Pr2Cu5Al5 [Pmmm, No. 47]
functional: r²SCAN
width of the hyperbolic energy window: 0.00 eV
CIELAB chroma C*ab: 2
L* value: 75
a*: 2
CIE 1976 colour parameter b*: -1
minimum plasma energy over polarizations: 3.46 eV

HgGeTeO6 [P312, No. 149]
functional: r²SCAN
magnetization M: 0.00 μ_B/atom

BaU2O7 [I4_1/amd, No. 141]
functional: r²SCAN
atomic volume: 15.4 Å3/atom

Sc6SiS5 [C2/m]
functional: r²SCAN
ΔHf: -1.92 eV per atom